{"compound": "ordered Mg0.5Zn0.5Cl2", "space_group": "P-4m2", "system": "point defect Li(Mg), substitution level 1/4", "method": "rev-vdW-DF2", "ΔE_sub [eV]": 2.86}
{"compound": "Na3As-type Na3Sb", "system": "(0001) slab, film thickness 14.2 Å", "measured": "Na3Sb (hexagonal, P63/mmc): electron affinity = 2.5 eV (n-type photocathode)", "method": "GGA-PBEsol", "electron affinity [eV]": 2.28}
{"compound": "NbSnPtSe4S2", "system": "freestanding sheet", "method": "LDA", "remark": "doubtful: it includes the strain energy of another functional's geometry", "formation energy from the elements [eV per atom]": -0.47}
{"compound": "CoNiGeSi", "space_group": "Pmm2", "method": "PET-OMat-S (machine-learned potential)", "remark": "doubtful: it relaxed to a cell whose proportions differ from the given one's by over 8%; without LO-TO splitting", "highest optical phonon frequency at Γ [cm-1]": 355}